First-principles data

Formula, Case, Theory, Remark, Lower bound on the imaginary vibrational wavenumber of the transition state [cm⁻¹]
OH-covered a-InGaZnO₄ with 6.9 OH nm⁻², "reaction O-AlMe2* + H2O → O-AlMe(OH)* + CH4 (co-reactant's ligand exchange; following O-H* + AlMe3 → O-AlMe2* + CH4; the grafted Al is bonded to one O and one OH of the surface), lateral cell area of 1.16 nm²", r2SCAN+rVV10, one patch of a glass that a learned potential made; other bonds change too, 989